Computed values

Q: What does r2SCAN + Landauer transport give for N at the Σ3 (112)[1-10] symmetric tilt grain boundary in fcc Rh (interstitial, 2.83 solute atoms per nm²) (remark: this method missed its lab check on pure metals' clean boundaries; the solute changed the boundary's structure; the functionals differ widely on the added resistance; may not be converged)?
A: The specific resistance added to the clean boundary's is 0.029 fΩ m², the specific resistance is 0.396 fΩ m², the mean electron reflection probability is 47.8 % and the Landauer conductance per area is 1.207 ×10¹⁵ S/m².

Task: estimate the rev-vdW-DF2//r2SCAN+rVV10 result for the reaction Si2H6(g) → Si2H5* + H* (dissociative adsorption) at two neighbouring atoms of a step's edge (bare Si and bare Si) on H-covered Si(001)-(2×1) with unrebonded SB step edges, apart from the reacting sites (4.73 nm² surface cell) (remark: not checked against measurements).
Answer: adsorption energy before reaction (negative if bound) -0.39 eV and reaction energy (from the separated reactants to the product) -2.46 eV

Task: estimate the DFT-HSE06 result for diffusion of the N_C-Vac_C complex in 3C-SiC (path: the lowest for long-range travel, charge +1) (remark: a rival form or path lies close; not checked against measurements).
Answer: lowest principal value of the saddle's elastic dipole less the ground state's orientation average (positive if it expands the crystal) -11.4 eV, middle principal value of the saddle's elastic dipole less the ground state's orientation average (positive if it expands the crystal) -6.8 eV and highest principal value of the saddle's elastic dipole less the ground state's orientation average (positive if it expands the crystal) 24.5 eV

Task: estimate the DFT-HSE06 result for Nb_Al in alpha-Al2O3 (lowest-energy configuration for each charge state) (remark: the supercell may bias an open shell's anisotropy; not checked against measurements).
Answer: lowest principal value of the elastic dipole (positive if it expands the crystal) (charge +1, Fermi level at the valence band top) 11.3 eV, middle principal value of the elastic dipole (positive if it expands the crystal) (charge +1, Fermi level at the valence band top) 14.0 eV and highest principal value of the elastic dipole (positive if it expands the crystal) (charge +1, Fermi level at the valence band top) 18.9 eV

Q: What does DFT-r2SCAN give for t-phase HfO2 (P42/nmc) with 6.25% La (cation-site basis) and 1.56% compensating O vacancies (O-site basis) (Hf30La2O63 SQS supercell, one configuration, matched to the polar phase's (001) plane at -2% biaxial strain, own lowest-energy orientation) (remark: the same calculation in r2SCAN+rVV10 missed its lab check; the tetragonal cell is distorted, and is tetragonal only on average)?
A: The mean static permittivity (at fixed strain) is 29.0, the static permittivity normal to the film (at fixed strain, with its fourfold axis along the film's normal) is 21.7, the lowest principal static permittivity (at fixed strain) is 21.7, the middle principal static permittivity (at fixed strain) is 28.6 and the highest principal static permittivity (at fixed strain) is 36.8.

Task: estimate the r2SCAN+rVV10 result for (2,4-dimethylpentadienyl)(ethylcyclopentadienyl)ruthenium adsorbed on a full inhibitor layer of acetylacetone (enol) (bound by Hacac → C5H7O2* + ½ H2; 3.4 per nm²), less one molecule per cell, on bare (100) face of TiN (1.78 nm² supercell) (remark: its electronic state is in doubt).
Answer: shortest distance from the molecule's H to an inhibitor's H 2.13 Å, height of the precursor's Ru above the undisturbed layer's top heavy atom 3.4 Å and net Bader charge of the adsorbed molecule 0.00 e

Q: What does optB88-vdW//r2SCAN+rVV10 give for tetrakis(ethylmethylamido)hafnium adsorbed on a full inhibitor layer of acetic acid (bound by AcOH → C2H3O2* + ½ H2; 7.4 per nm²), less one molecule per cell, on bare (110) face of tungsten (1.48 nm² supercell) (remark: not checked against measurements)?
A: The molecular adsorption energy (negative if bound) is -0.78 eV.

Q: What does rev-vdW-DF2 give for single Zn atom on freestanding 1H-TaS2 monolayer with one S vacancy in the top S layer (where the adatom comes to rest from above, 2D periodic sheet model with 47 atoms)?
A: The work function (on the atom's side) is 5.70 eV.

Q: What does DFT-r2SCAN give for the (H_i–H_i) defect complex in diamond-cubic Ge (Fd-3m, no. 227) (at the measured lattice, charge 0, Cs symmetry, local vibrational mode: the highest of 4, mainly a stretch of H-H) (remark: the cell may be too small)?
A: The share of the mode's kinetic energy (on the other of the defect's two H) is 0.50, the share of the mode's kinetic energy (on one of the defect's two H) is 0.50 and the angle of the motion from a ⟨100⟩ direction (for the other of the defect's two H) is 14 degrees.

Q: What does r2SCAN ΔSCF on HSE06 geometries give for an O atom (bonded to 1 H at 1.00 Å and 3 Hf at 2.14 to 2.34 Å; bonded to the added H; 4.2 Å into the amorphous HfO2 from the interface) at interstitial H (charge +1; 4.7 Å into the amorphous HfO2 from the interface) in a stack of amorphous HfO2 film on amorphous Al2O3 (remark: atoms' shifts narrowly missed their lab check; one small model of the interface)?
A: The core-level O 1s binding-energy shift (relative to the same atom without the defect) is 1.88 eV.

Task: estimate the DFT-r2SCAN result for an O atom (neighbours Ga at 1.85 Å (which has 4 O), In at 2.08 Å (3 O), In at 2.26 Å (6 O); 3.91 Å from the defect) at an O vacancy holding one H (charge -1; as H on metal; the missing O was bonded to 1 In and 3 Zn; nearest metals Zn at 1.7 Å, Zn at 1.9 Å, Zn at 2.6 Å, In at 3.1 Å and Ga at 3.3 Å) in amorphous InGaZnO4 (a-InGaZnO4) (remark: not checked against measurements; a learned potential made the glass; metals trap two of the electrons, and in HSE06 such forms are almost never as stable as charge +1; without the cell's charged background, about 0.2 eV higher per unit of positive charge; with the core hole its sign may differ).
Answer: initial-state O 1s binding-energy shift (relative to its element's mean in the defect-free film) -0.68 eV and initial-state O 1s binding-energy shift (relative to the same atom without the defect) -0.79 eV

Task: estimate the r2SCAN-D4//ωB97X-D3(BJ) (ωB97X-V for some structures) result for the gas-phase proton-transfer reaction WCl6 + CH3OH → W(CH3O)Cl5 + HCl (remark: the same calculation in ωB97M-V missed its lab check on activation energies; part of the path wasn't followed, so the barrier may be higher).
Answer: activation enthalpy at 298 K (from separated reactants, singlet path) 57.4 kJ/mol